DFT results

With DFT (PBEsol), we obtain for YNb₃C₃ (Cm) a V/N of 13.4 Å³/atom.
With DFT (r2SCAN), we obtain for Fe₈Ge₂Si₉ (P4/mmm) (non-spin-polarized) a V/N of 11.6 Å³/atom.